Computed values

formula & case & functional & remark & average effective coordination number (ECN) of calcium atoms & ⟨d$_{bond}$⟩ of Ca [Å] & average Bader charge of Ca [e] & bond-vector change averaged over bonds far from the dopants [Å] \\
\hline
free-standing wurtzite (P6_3mc) ZnO(10-10) slab with 6 cation layers & 2×1 lateral cell (34 Å²), no adsorbates, 1 substitutional Ca at Zn sites, dopants in the subsurface cation layer & r2SCAN+rVV10 & not checked against measurements & 4.0 & 2.200 & 1.54 & 0.02 \\